Computed values

formula, space group, case, method, remark, result
La2CuZn4Al3, P-4m2, "neutral Cu-on-Al antisite (5-fold site), 30-atom cell", DFT (PBEsol), -, density of states within about 0.4 eV of the Fermi energy 0.539 states/eV per atom
MoSSe, R3m, "sheet, 1 layer", HISS, doubtful, electron affinity 4.45 eV
Y2PdGa, P4/mmm, "Al substituting for Ga, 1 in 8", PET-OMat-S (machine-learned potential), -, substitutional energy 0.41 eV
monoclinic CoPS(001), "P2₁/c, No. 14", 13.3 Å film, HISS, doubtful: it includes the strain energy of another functional's geometry, surface energy γ 1.24 J m⁻²
beta-U₂N₃(0001), -, 17.0 Å film, DFT (r2SCAN), -, surface energy γ 1.25 J m⁻²
tetragonal Fe₃Co₂Pd, "P4/mmm, No. 123", -, DFT (PBEsol), -, density of states within about 0.4 eV of the Fermi energy 0.846 states/eV per atom; spin polarization around the Fermi energy -60.15 %; largest single-site spin moment (m_max) 2.813 Bohr magnetons
monoclinic In₄NP₂As(010), "Cm, No. 8", 6.0 Å film, DFT (r2SCAN), -, electron affinity 4.35 eV
monoclinic ordered BeCl₁.₅I₀.₅, "Cm, No. 8", -, HSE06+D3(BJ), -, calculated maximum bandgap in the neighbourhood of the Fermi energy 6.529 eV; calculated E_gap (HOMO-LUMO) 6.529 eV
trigonal SnPt₃Se₈, "P3̄m1, No. 164", "neutral Se vacancy (site 1 of 4), 36-atom cell, from the pure elements", HSE06+D3(BJ), doubtful: it includes the strain energy of another functional's geometry, defect formation energy 2.54 eV
cubic V₃Ir(110), "Fm3̄m, No. 225", 6.3 Å film, HISS+SOC, -, density of states within about 0.2 eV of the Fermi energy 0.555 states/eV per atom
monoclinic FeBiSbF₈, "Cm, No. 8", -, revPBE0, -, calculated bandgap energy 4.40 eV
rhombohedral MgCdSeTe, "R3m, No. 160", "Bi substituting for Cd, 1 in 16", DFT (PBEsol), "doubtful: the moment doesn't fit the electron count, so bands are partly filled on this k-mesh", total spin moment ms of the cell 0.750 Bohr magnetons; largest single-site spin moment (m_max) 0.176 Bohr magnetons
sanmartinite (ZnWO₄), -, "Fe substituting for Zn, 1 in 4", WC, doubtful, calculated maximum bandgap in the neighbourhood of the Fermi energy 1.428 eV
orthorhombic In₂Ga₃As₃Sb₂(100), "Imm2, No. 44", 8.5 Å film, hybrid DFT (HSE06), -, calculated bandgap energy 1.38 eV
SrAuZnSi2, I-4m2, "(100) surface, 6.4 Å film", DFT (PBEsol), -, density of states within about 0.2 eV of the Fermi energy 0.408 states/eV per atom
PdCu5Zn6, C2/m, "Li substituting for Zn (next to 6 Cu, 2 Pd and 4 Zn), 1 in 18", SevenNet-0 (machine-learned potential), -, substitutional energy -0.14 eV
tetragonal CaSnS₂(101), "P4/nmm, No. 129", 7.6 Å film, hybrid DFT (HSE06), -, electron affinity 3.70 eV
tetragonal Sr₂Au₄ZnGe₃, "P4̄m2, No. 115", "neutral Ge self-interstitial, 30-atom cell", MS-PBEl, -, density of states within about 0.4 eV of the Fermi energy 0.354 states/eV per atom
trigonal HfZr₃Sb₂As₂, "P3m1, No. 156", "neutral Hf-on-Sb antisite defect (next to 3 Hf and 3 Zr), 32-atom cell, from the pure elements", hybrid DFT (HSE06), doubtful: it includes the strain energy of another functional's geometry, defect formation energy 5.33 eV
monoclinic Ru₄Ag₂Cu₅Ni, "Cm, No. 8", -, hybrid DFT (HSE06), doubtful: it includes the strain energy of another functional's geometry, enthalpy of mixing ΔH_mix from the Amm2 end members Ru₂AgCu₃ and Ru₂AgNi₃ 44.00 meV/atom
tetragonal K₂NaNbO₄(100), "I4̄, No. 82", 11.4 Å film, vdW-DF2, -, ionisation energy 4.91 eV
perovskite LiNiH₃, -, "neutral Ni vacancy, 40-atom cell, from the pure elements", PET-OMat-S (machine-learned potential), -, defect formation energy 0.91 eV
tetragonal Nb₆NiCu(100), "I4/mmm, No. 139", 9.3 Å film, r²SCAN+rVV10, -, calculated bandgap energy 0.00 eV
B5N4P, I-4m2, -, hybrid DFT (HSE06), -, calculated bandgap energy 1.26 eV
tetragonal Y₅PtS₄(100), "I4/mmm, No. 139", 5.9 Å film, r²SCAN+SOC, -, density of states within about 0.2 eV of the Fermi energy 0.589 states/eV per atom
monoclinic ordered WSe₁.₅Te₀.₅, "P2/m, No. 10", "isolated sheet, 1 layer", rVV10, doubtful, ionisation energy 5.29 eV
YCuF6, R-3, "Ag substituting for Cu, 1 in 4", DFT (PBEsol), -, total spin moment ms of the cell 4 Bohr magnetons; largest single-site spin moment (m_max) 1.159 Bohr magnetons
triclinic LaNiCu₁₁, "P1̄, No. 2", "neutral Cu vacancy (next to 12 Cu, 1 La and 1 Ni), 26-atom cell, from the pure elements", PET-OMat-S (machine-learned potential), -, defect formation energy 0.86 eV
orthorhombic ZrGeSSe₃, "Cmc2₁, No. 36", -, HSE06+D3, -, length of lattice vector a 3.684 angstrom; lattice constant b 15.26 angstrom; lattice parameter c 10.42 angstrom; mass per unit volume 4.908 g/cm3; average nearest-neighbor distance ⟨dNN⟩ 2.395 angstrom; mean interlayer d-spacing 7.631 angstrom
Cd4Hg2Se3Te3, Pm, "neutral Cd vacancy (next to 1 Se and 3 Te), 24-atom cell", hybrid DFT (HSE06), -, calculated maximum bandgap in the neighbourhood of the Fermi energy 0.723 eV; calculated E_gap (HOMO-LUMO) 0.000 eV
AgZn7Ga4, P-3m1, "neutral Zn vacancy (site 2 of 4), 48-atom cell, from the pure elements", DFT (r2SCAN), doubtful: the cell may not be fully relaxed, defect formation energy 0.41 eV
orthorhombic AgSbS, "Pnma, No. 62", "P substituting for S, 1 in 8", DFT (PBEsol), -, substitutional energy 0.86 eV